Task: estimate the LC-ωPBE result for an N dangling bond (backed by two Si) near the interface of Si3N4 on GaN(1-100) (3.4 Å into the amorphous Si3N4 from interface 2, total charge 0, reaction: N• + H2 → N-H + H) (remark: one path at one site in one model; the released atom ends up bonded, not free; more than one step, with one saddle converged; not checked against measurements).
Answer: transition-state energy relative to the isolated neutral dangling bond and gas-phase H<sub>2</sub> 0.70 eV

Task: estimate the r2SCAN result for a Si dangling bond back-bonded to two Si atoms and one O atom near the interface of a Si(001)/SiO<sub>2</sub>/Al-doped HfO<sub>2</sub> stack (0.4 Å into the Si from interface 4, the lower (001) face of Si against SiO2, total charge 0, reaction: Si• + H2 → Si-H + H) (remark: one path at one site in one model; the released atom ends up bonded, not free; an end point may not be fully relaxed; more than one step, with one saddle converged; the same calculation in HSE06 missed its lab check).
Answer: transition-state energy relative to the isolated neutral dangling bond and gas-phase H<sub>2</sub> 0.95 eV